Calculated properties

compound & space group & case & theory & remark & result \\
\hline
β-ZrF$_4$($\bar{1}$11) surface & - & reaction Zr* + 4 F* + TMEDA(g) → Zr vacancy + ZrF4(TMEDA)(g) (TMEDA = tetramethylethylenediamine) at a top Zr atom (originally bonded to 6 F), cell area 1.80 nm² & ωB97M-V//r2SCAN+rVV10 & not checked against measurements & overall reaction energy per atom removed 0.67 eV \\
hexagonal niobium nitride (NbN) & P$\bar{6}$m2 & Al diffusion by exchange with a vacancy, Nb-site substitutional–vacancy pair, vacancy also on the Nb site & RPBE on r2SCAN geometries & not checked against measurements; activation energies built on it missed their lab check & migration barrier (within the (001) plane) 2.62 eV; upper bound on the migration barrier (in all three dimensions) 3.36 eV; top of the highest hop in which the guest moves (above the lowest guest-vacancy pair) 0.96 eV \\
S at the Sn site of monolayer SnS in its puckered, phosphorene-type phase (free-standing) & - & - & r2SCAN+rVV10 + SOC & the same atoms are lower as another defect; such values missed their lab check & transition level above valence band (+2/0) -0.06 eV; transition level below conduction band (+2/0) 1.84 eV; transition level relative to the vacuum level (+2/0) -5.02 eV \\
pristine (100) facet of Cu & - & ordered monolayer of the thiol C11H24S (R-SH → RS* + ½ H2, R = undecyl), molecules packed at 5.26 per nm², 2 to a cell & rev-vdW-DF2 & this kind of calculation missed its lab check; without the metal adatoms that real thiolates bind; such changes were mostly too negative & change in work function on coating -1.58 eV \\
Si-I & - & $\mathrm{Cd_{Si}}$, charge -1, spin 1/2, about Cs symmetry, nucleus: Si with 3 Si at 2.32 to 2.33 Å and 1 Cd at 2.61 Å, with the most spin & DFT-HSE06 & sensitive to the k-mesh; the isotropic part lacks core polarization & isotropic ²⁹Si hyperfine coupling a -117 MHz; axial ²⁹Si hyperfine coupling b (A∥ = a + 2b) -44.2 MHz \\
the reaction SiH3N(C(CH3)(NCH3))(CH3)* → SiH2N(C(CH3)(NCH3))(CH3)* + H* on Si-terminated NiSi2(111) & - & - & RPBE//rev-vdW-DF2 & it probably has a faster way to split; the reactant is unbound in this method, so this means little & activation barrier from the adsorbed reactant 0.18 eV \\
ZrCl$_4$ on bare CoSi$_2$(111) terminated by a Si-Co-Si trilayer & - & non-dissociative adsorption, θ = 0.91 nm⁻² & r2SCAN+rVV10 & at best metastable, as a reacted form is lower in r2SCAN+rVV10 & net Bader charge on the adsorbate -0.42 e; work function change on adsorption 0.11 eV \\
CN(ads) → C(ads) + N(ads) on Rh(211) & - & - & rev-vdW-DF2 & - & C-N distance in the transition state (breaking bond) 2.11 Å; magnitude of the transition state's imaginary frequency (rigid slab) 354 cm-1; net Bader charge on the adsorbate in the transition state -0.89 e; zero-point correction to the forward barrier -0.04 eV \\
clean (110) surface of tungsten & - & reaction Mo(NMe2)4 → C8H23MoN4* + H* (by C-H scission; Mo(NMe2)4 = tetrakis(dimethylamido)molybdenum) at a full inhibitor layer of acetylacetone (enol) (bound by Hacac → C5H7O2* + ½ H2; 2.7 per nm²), less one molecule per cell,, supercell area of 1.48 nm² & rev-vdW-DF2//r2SCAN+rVV10 & not checked against measurements; an unconfirmed saddle; its electronic state is in doubt & activation barrier (from the adsorbed state) 0.65 eV \\
(0001)-oriented α-Al$_2$O$_3$ with a hydroxylated surface (15.3 bridging OH sites/nm²) & - & band of the bend of OH bonded to two Al (the highest in wavenumber of 3 such; one mode per cell) at the reacting site after the step O-H* + Hf(OMe)4 → O-Hf(OMe)3* + MeOH, simulation cell of 1.4 nm² & rev-vdW-DF2 & such values missed their lab check in r2SCAN+rVV10; the product may have lower forms & harmonic wavenumber 1099 cm-1 \\
bilayer of WSSe (S-W-Se from the bottom) on MoSSe (Se-Mo-S from the bottom) in AbA AcA stacking & - & anion positions in capital letters, lowest plane first, strained to remove the lattice mismatch & rev-vdW-DF2 & not checked against measurements; sensitive to the choice of valence shells & energy relative to AbA BaB stacking 71.12 meV per unit cell; interlayer spacing between the facing atomic planes 3.595 Å \\
beta-Ga2O3 & C2/m & vacancy of O next to interstitial H, on the O site with 4 Ga neighbours at a mean 2.01 Å, net spin 0 μB at charge +3 and 1 μB at charge +2, in a metastable form at charge +2 & HISS & one charge is never the lowest (negative U); the pair isn't bound at some charges; the host also self-traps holes; from an extrapolated curve; such barriers missed their lab check, and real ones can be far lower & Marcus capture barrier (hole capture at charge +2) 2.18 eV \\
Ru(EtCp)2 adsorbed on bare RuAl(110) & - & non-dissociative adsorption, θ = 1.00 nm⁻² & rev-vdW-DF2 & the same calculation in r2SCAN+rVV10 missed its lab check; partly dissociated, with a bond stretched by over 18%; at best metastable, as a reacted form is lower in r2SCAN+rVV10 & adsorption energy (negative if bound) -1.62 eV \\
wurtzite-type Al$_{0.75}$Sc$_{0.25}$N with gallium substituted on 8.33% of the cation sites & - & (0001) film, 0% biaxial strain, Al$_{32}$Sc$_{12}$Ga$_4$N$_{48}$ SQS cell, homogeneous polarization switching via the h-BN-like structure & r2SCAN+rVV10 & not checked against measurements & switching barrier 307.5 meV per formula unit; energy of the reversed state relative to the start, with the dopants left in place 5.3 meV per formula unit \\
zinc-blende Ge$_{0.5}$Si$_{0.5}$ & F$\bar{4}$3m & $\mathrm{N_{i}}$, ordered cell, defect charge -1, defect density 1e20 cm⁻³, scattering by free carriers not included & PBEsol (partly with r2SCAN force constants) + T-matrix and Boltzmann transport & the same calculation in r2SCAN missed its lab check on dopants that give free carriers; from a small supercell, whose images affect the defect strongly; the real, disordered material conducts heat much less well & reduction of the lattice thermal conductivity at 300 K 64 %; added thermal resistivity at 300 K 16 m K/kW \\
amorphous phase of In-Ga-Zn-O with 2:1:2 cation stoichiometry & - & O atom (bonded to 2 Ga and 1 Zn at 1.82 to 1.92 Å), quenched sample no. 1, free of defects & DFT-r2SCAN & such values missed their lab check; a learned potential made the glass & quadrupole coupling C_Q of ¹⁷O 5.41 MHz; field-gradient asymmetry η 0.28 \\
freestanding polar orthorhombic (Pmn2_1) HfO$_2$ (110) slab with 4 cation layers & - & indexing cell: 3.4 × 5.1 × 3.8 Å, adsorbates: none & one-shot HSE06 on r2SCAN+rVV10 orbitals and geometries & not checked against measurements; the k-mesh can miss a band edge & electron affinity (from the bulk band edge, mean of both faces) 2.42 eV \\
(100)-oriented HfF$_4$ surface & - & reaction Hf* + 4 F* + 2 PMe3(g) → Hf vacancy + HfF4(PMe3)2(g) at a top Hf atom (originally bonded to 6 F), cell area 1.52 nm² & ωB97M-V//r2SCAN+rVV10 & not checked against measurements & overall reaction energy per atom removed 1.99 eV \\
monoclinic Au-Al compound AuAl & P2$_1$/m & gold-on-aluminum-site plus aluminum monovacancy pair, cell_angle_beta 92 & DFT-r2SCAN & this method missed its lab check on diffusion in compounds; a lower path may exist & migration barrier (across (001)) 1.04 eV; activation energy of diffusion, formation plus migration (across (001), stoichiometric crystal at 300 °C) 2.82 eV; migration barrier counted from the lowest metastable state on its path (across (001)) 0.85 eV \\
the reaction Ni(CO)3* → Ni(CO)2* + CO* on Ni/Si-terminated NiSi(010) (axes b < a < c) & - & - & r2SCAN+rVV10//rev-vdW-DF2 & the same calculation in rev-vdW-DF2 missed its lab check & activation barrier from the adsorbed reactant 0.15 eV \\
melt-quenched amorphous InGaZnO$_4$ (quench rate 3 K/ps) & - & 96 O atoms, quenched sample no. 1, free of defects & DFT-r2SCAN & not checked against measurements; a learned potential made the glass & mean initial-state O 1s binding-energy shift (of the 5 bonded to 2 Ga and 1 Zn, relative to the mean of all) 0.14 eV; mean initial-state O 1s binding-energy shift (of the 4 bonded to 3 Ga, relative to the mean of all) 0.09 eV; mean initial-state O 1s binding-energy shift (of the 3 bonded to 1 Ga and 2 Zn, relative to the mean of all) -0.33 eV; mean initial-state O 1s binding-energy shift (of the 3 bonded to 1 Ga and 3 Zn, relative to the mean of all) 0.18 eV; mean initial-state O 1s binding-energy shift (of the 8 bonded to 2 In and 1 Ga, relative to the mean of all) -0.24 eV; mean initial-state O 1s binding-energy shift (of the 4 bonded to 2 In and 2 Ga, relative to the mean of all) 0.32 eV \\
reaction of [Co(C$_2$H$_4$NO$_2$)(H$_2$O)$_4$]⁺ with C$_2$H$_4$NO$_2$⁻ in water yielding dissolved [Co(C$_2$H$_4$NO$_2$)$_2$(H$_2$O)$_2$] plus 2 H$_2$O & - & ligand, in any protonation state: glycinate & LC-ωPBE-D3(BJ)/SMD//B3LYP-D4 with no outer waters & the same calculation in ωB97M-V/SMD missed its lab check; the method's mean absolute error on like measurements is 8.8 log units & log10 of the binding constant at 25 °C 11.0 \\
AuCu I & - & - & LAK & not checked against measurements; the lattice has imaginary phonons at 295 K in one or more functionals & Fermi surface area summed over both spins 38.9 Å⁻²; mean Fermi velocity 13.0 ×10⁵ m/s; density of states at the Fermi level 0.272 states/(eV atom) \\
antiparallel PtS$_2$ bilayer undergoing an interlayer translation from the AbC AcB to the AbC BaC registry & - & atomic planes listed from the bottom, A/B/C for anions and a/b/c for cations & DFT (LDA) & the same calculation in r2SCAN+rVV10 missed its lab check & width of a shear domain wall (Frenkel-Kontorova model) 2.73 nm \\